With HSE06 hybrid DFT, we obtain for a (001)-oriented slab of MoNiB₂ (~13 Å thick, indexed on the ordered crystal's axes, outermost Ni replaced by Pt) a theoretical band gap of 0.00 eV.